First-principles data

When a self-supporting film (orientation (111), thickness 1.15 nm) of cubic aluminum [#225] (conduction along [10-1] at 300 K, 5 atomic planes thick) is calculated with PBEsol on rescaled r2SCAN geometries (remark: not checked against measurements), the ballistic conductance per width (Fermi level shifted by -0.2 eV) is 20.4 G₀/nm, the ballistic conductance per width (Fermi level shifted by -0.1 eV) is 20.5 G₀/nm, the ballistic conductance per width (Fermi level shifted by +0.1 eV) is 20.5 G₀/nm and the ballistic conductance per width (Fermi level shifted by +0.2 eV) is 20.8 G₀/nm. When a self-supporting film (orientation (110), thickness 2.95 nm) of cubic ruthenium aluminide [#221] (14 layers of atoms, upper face decorated with ordered hydrogen adatoms (7.9 nm⁻²), J ∥ [001], T = 300 K) is calculated with RPBE on rescaled r2SCAN geometries (remark: not checked against measurements; a slightly lower magnetic state may exist), the ballistic conductance per width is 42.9 G₀/nm, the ballistic conductance per cross-sectional area is 1.11 ×10¹⁵ S/m², the ratio to the bulk's ballistic conductance per area is 0.895 and the ratio to the bulk's conductivity (at the same constant relaxation time) is 0.755. When a self-supporting film (orientation (110), thickness 1.11 nm) of cubic platinum [#225] (conduction along [1-10] at 300 K, 8 atomic planes thick) is calculated with r2SCAN on rescaled PBEsol geometries (remark: not checked against measurements), the ballistic conductance per width (Fermi level shifted by -0.2 eV) is 25.6 G₀/nm, the ballistic conductance per width (Fermi level shifted by -0.1 eV) is 26.8 G₀/nm, the ballistic conductance per width (Fermi level shifted by +0.1 eV) is 23.7 G₀/nm and the ballistic conductance per width (Fermi level shifted by +0.2 eV) is 20.6 G₀/nm. We ran r2SCAN meta-GGA on a self-supporting film (orientation (0001), thickness 0.8 nm) of hexagonal molybdenum phosphide [#187] (5 atomic layers, Mo-terminated on both sides, ordered F adlayer of 5.5 atoms/nm² on the top surface, T = 300 K, transport along [1-100]) (remark: not checked against measurements) and found that its ballistic conductance per width is 6.68 G₀/nm, its ballistic conductance per cross-sectional area is 0.651 ×10¹⁵ S/m², its ratio to the bulk's ballistic conductance per area is 1.10 and its ratio to the bulk's conductivity (at the same constant relaxation time) is 0.438. We ran PBEsol on rescaled r2SCAN geometries on a free-standing 0.46 nm thick (111) film of Mo [Im-3m] (5 atomic layers, 300 K, current along [10-1]) (remark: not checked against measurements; very sensitive to the Fermi level) and found that its ballistic conductance per width (Fermi level shifted by -0.2 eV) is 4.28 G₀/nm, its ballistic conductance per width (Fermi level shifted by -0.1 eV) is 4.99 G₀/nm, its ballistic conductance per width (Fermi level shifted by +0.1 eV) is 0.983 G₀/nm and its ballistic conductance per width (Fermi level shifted by +0.2 eV) is 1.25 G₀/nm. When a self-supporting film (orientation (111), thickness 1.07 nm) of cubic nickel monoaluminide [#221] (13 atomic layers, Al-terminated on both sides, ordered Cl adlayer of 7.1 atoms/nm² on the top surface, T = 300 K, transport along [10-1]) is calculated with r2SCAN meta-GGA (remark: not checked against measurements), the ballistic conductance per width is 9.25 G₀/nm, the ballistic conductance per cross-sectional area is 0.668 ×10¹⁵ S/m², the ratio to the bulk's ballistic conductance per area is 0.649, the ratio to the bulk's conductivity (at the same constant relaxation time) is 0.505 and the ratio to the clean film's ballistic conductance (along the same crystal direction) is 0.982. We ran r2SCAN meta-GGA on a self-supporting film (orientation (0001), thickness 1.28 nm) of hexagonal tungsten carbide [#187] (9 atomic planes, both outermost planes W, [1-100] transport at 300 K) (remark: not checked against measurements) and found that its ballistic conductance per width (Fermi level shifted by -0.2 eV) is 7.33 G₀/nm, its ballistic conductance per width (Fermi level shifted by -0.1 eV) is 7.05 G₀/nm, its ballistic conductance per width (Fermi level shifted by +0.1 eV) is 5.79 G₀/nm and its ballistic conductance per width (Fermi level shifted by +0.2 eV) is 5.29 G₀/nm. We ran RPBE on rescaled r2SCAN geometries on a self-supporting film (orientation (100), thickness 0.52 nm) of tetragonal tantalum arsenide [#109] (conduction along [001] at 300 K, 3 atomic planes thick) (remark: not checked against measurements) and found that its ballistic conductance per width (Fermi level shifted by -0.2 eV) is 1.51 G₀/nm, its ballistic conductance per width (Fermi level shifted by -0.1 eV) is 1.40 G₀/nm, its ballistic conductance per width (Fermi level shifted by +0.1 eV) is 1.51 G₀/nm and its ballistic conductance per width (Fermi level shifted by +0.2 eV) is 1.46 G₀/nm. We ran r2SCAN meta-GGA on a self-supporting film (orientation (110), thickness 1.17 nm) of cubic tantalum [#229] (5 layers of atoms, upper face decorated with ordered oxygen adatoms (6.5 nm⁻²), J ∥ [1-1-1], T = 300 K) (remark: not checked against measurements) and found that its ballistic conductance per width (Fermi level shifted by -0.2 eV) is 15.5 G₀/nm, its ballistic conductance per width (Fermi level shifted by -0.1 eV) is 15.3 G₀/nm, its ballistic conductance per width (Fermi level shifted by +0.1 eV) is 14.3 G₀/nm and its ballistic conductance per width (Fermi level shifted by +0.2 eV) is 14.1 G₀/nm. When a self-supporting film (orientation (110), thickness 0.63 nm) of cubic rhodium aluminide [#221] (3 layers of atoms, upper face decorated with ordered nitrogen adatoms (8 nm⁻²), J ∥ [1-10], T = 300 K) is calculated with PBEsol on rescaled r2SCAN geometries (remark: not checked against measurements; functionals differ widely on its moments), the ballistic conductance per width is 4.93 G₀/nm, the ballistic conductance per cross-sectional area is 0.606 ×10¹⁵ S/m², the ratio to the bulk's ballistic conductance per area is 1.43, the ratio to the bulk's conductivity (at the same constant relaxation time) is 0.644 and the ratio to the clean film's ballistic conductance (along the same crystal direction) is 0.902. We ran r2SCAN meta-GGA on a self-supporting film (orientation (111), thickness 1.24 nm) of cubic nickel disilicide [#225] (12-atomic-layer slab, both surfaces Si-terminated, unrelaxed spacing of 0.78 Å to the subsurface Ni layer, ordered F adlayer (8 atoms/nm²) on the top surface, T = 300 K, transport along [1-21]) (remark: not checked against measurements) and found that its ballistic conductance per width is 7.09 G₀/nm, its ballistic conductance per cross-sectional area is 0.442 ×10¹⁵ S/m², its ratio to the bulk's ballistic conductance per area is 0.773, its ratio to the bulk's conductivity (at the same constant relaxation time) is 0.740 and its ratio to the clean film's ballistic conductance (along the same crystal direction) is 0.902. When a self-supporting film (orientation (010), thickness 0.4 nm) of orthorhombic Ru2Si [#62] (conduction along [001] at 300 K, 2 atomic planes thick) is calculated with PBEsol + non-self-consistent spin-orbit coupling on rescaled r2SCAN geometries (remark: not checked against measurements; very sensitive to the Fermi level), the ballistic conductance per width (Fermi level shifted by -0.2 eV) is 2.99 G₀/nm, the ballistic conductance per width (Fermi level shifted by -0.1 eV) is 2.24 G₀/nm, the ballistic conductance per width (Fermi level shifted by +0.1 eV) is 2.88 G₀/nm and the ballistic conductance per width (Fermi level shifted by +0.2 eV) is 3.83 G₀/nm. We ran PBEsol on rescaled r2SCAN geometries on a free-standing 4.02 nm thick (110) film of IrAl [Pm-3m] (19 atomic layers, 300 K, current along [1-10]) (remark: not checked against measurements) and found that its ballistic conductance per width is 13.9 G₀/nm, its ballistic conductance per cross-sectional area is 0.268 ×10¹⁵ S/m², its ratio to the bulk's ballistic conductance per area is 0.837 and its ratio to the bulk's conductivity (at the same constant relaxation time) is 0.627. When a self-supporting film (orientation (100), thickness 0.84 nm) of orthorhombic platinum silicide [#62] (12-atomic-layer slab, both surfaces Si-terminated, unrelaxed spacing of 0.96 Å to the subsurface Pt layer, T = 300 K, transport along [010]) is calculated with PBEsol on rescaled r2SCAN geometries (remark: not checked against measurements), the ballistic conductance per width (Fermi level shifted by -0.2 eV) is 6.36 G₀/nm, the ballistic conductance per width (Fermi level shifted by -0.1 eV) is 5.91 G₀/nm, the ballistic conductance per width (Fermi level shifted by +0.1 eV) is 5.37 G₀/nm and the ballistic conductance per width (Fermi level shifted by +0.2 eV) is 4.75 G₀/nm. When a self-supporting film (orientation (111), thickness 1.23 nm) of cubic cobalt disilicide [#225] (12-atomic-layer slab, both surfaces Si-terminated, unrelaxed spacing of 0.77 Å to the subsurface Co layer, ordered N adlayer (8.2 atoms/nm²) on the top surface, T = 300 K, transport along [10-1]) is calculated with RPBE on rescaled r2SCAN geometries (remark: not checked against measurements), the ballistic conductance per width (Fermi level shifted by -0.2 eV) is 10.5 G₀/nm, the ballistic conductance per width (Fermi level shifted by -0.1 eV) is 10.7 G₀/nm, the ballistic conductance per width (Fermi level shifted by +0.1 eV) is 10.0 G₀/nm and the ballistic conductance per width (Fermi level shifted by +0.2 eV) is 8.93 G₀/nm. When a free-standing 0.62 nm thick (111) film of Cu [Fm-3m] (3 atomic layers, with 9 N atoms/nm² adsorbed in an ordered layer on the top face, 300 K, current along [1-21]) is calculated with RPBE on rescaled r2SCAN geometries (remark: not checked against measurements), the ballistic conductance per width (Fermi level shifted by -0.2 eV) is 6.06 G₀/nm, the ballistic conductance per width (Fermi level shifted by -0.1 eV) is 6.37 G₀/nm, the ballistic conductance per width (Fermi level shifted by +0.1 eV) is 4.66 G₀/nm and the ballistic conductance per width (Fermi level shifted by +0.2 eV) is 4.06 G₀/nm.